Simulation summary

Calculations on a Mn3Ge(0001) slab (P6_3/mmc, No. 194) (6.2 Å thin film) with DFT (r2SCAN) yield an electronic DOS in a window of about ±0.2 eV centered on the Fermi energy of 0.849 states/eV per atom, a degree of spin polarisation around EF of 10.01 % and a maximum atom-resolved spin moment of 3.113 μ_B.

Calculations on the (100) surface of ScHfTi2Sb2 (I4mm) (3.9 Å film) with TM yield an electronic DOS in a window of about ±0.2 eV centered on the Fermi energy of 1.836 states/eV per atom.

Calculations on the (10-10) surface of Sc3Pt2Sn3 (P-62m) (12.8 Å film) with HISS yield an electronic DOS in a window of about ±0.2 eV centered on the Fermi energy of 0.388 states/eV per atom.

With DFT (LDA), we obtain for a RhSn2(1 0 1) slab (I4/mcm, No. 140) (10.6 Å thin film) an electronic DOS in a window of about ±0.2 eV centered on the Fermi energy of 0.579 states/eV per atom.

With BEEF-vdW, we obtain for Ru4Ir4Ni (I4/mmm) an electronic DOS in a window of about ±0.2 eV centered on the Fermi energy of 0.895 states/eV per atom.

With hybrid DFT (HSE06), we obtain for a (10-10) film of Mg3Sc3Pd2Au (with a thickness of about 12 Å, orientation given in the ordered crystal's own axes) an electronic DOS in a window of about ±0.2 eV centered on the Fermi energy of 0.638 states/eV per atom.

With TASK, we obtain for a sheet of ZrTiSe2Te2 (P2/m) (1 layer) an electronic DOS in a window of about ±0.2 eV centered on the Fermi energy of 0.149 states/eV per atom.

With OFR2, we obtain for SrAg2GaGe (I4mm) an electronic DOS in a window of about ±0.2 eV centered on the Fermi energy of 0.394 states/eV per atom.

With DFT (r2SCAN), we obtain for the (100) surface of SrPt2ZnGe (I-4m2) (6.5 Å film) (remark: doubtful) an electronic DOS in a window of about ±0.2 eV centered on the Fermi energy of 0.418 states/eV per atom.

With DFT (r2SCAN), we obtain for KPrS2 (R-3m) (remark: doubtful: the cell isn't fully relaxed) an electronic DOS in a window of about ±0.2 eV centered on the Fermi energy of 1.480 states/eV per atom, a mean magnitude of the group velocity on the Fermi surface of 0.502 10⁵ m/s, a degree of spin polarisation around EF of 100 % and a maximum atom-resolved spin moment of 1.896 μ_B.

With HSE12, we obtain for a MgAu4CuAl2(10-10) slab (R-3m, No. 166) (3.9 Å thin film) an electronic DOS in a window of about ±0.2 eV centered on the Fermi energy of 0.241 states/eV per atom.

Calculations on a PdAl4Si(1 1 0) slab (I4_1/amd, No. 141) (4.2 Å thin film) with r2SCAN+SOC yield an electronic DOS in a window of about ±0.2 eV centered on the Fermi energy of 0.392 states/eV per atom.

With HISS+SOC, we obtain for a (100) film of SrPdAuAs2 (with a thickness of about 9 Å, orientation given in the ordered crystal's own axes) an electronic DOS in a window of about ±0.2 eV centered on the Fermi energy of 0.292 states/eV per atom.

With DFT-PBEsol, we obtain for the (100) surface of Sc2SbS (Pnma) (9.9 Å film) an electronic DOS in a window of about ±0.2 eV centered on the Fermi energy of 0.540 states/eV per atom.

Calculations on a ScAu2Si(0 0 1) slab (Cmcm, No. 63) (10.4 Å thin film) with DFT-PBEsol yield an electronic DOS in a window of about ±0.2 eV centered on the Fermi energy of 0.558 states/eV per atom.

Calculations on an AuAg2In(1 0 0) slab (I-4m2, No. 119) (8.3 Å thin film) with r2SCAN+rVV10+SOC (remark: doubtful) yield an electronic DOS in a window of about ±0.2 eV centered on the Fermi energy of 0.304 states/eV per atom.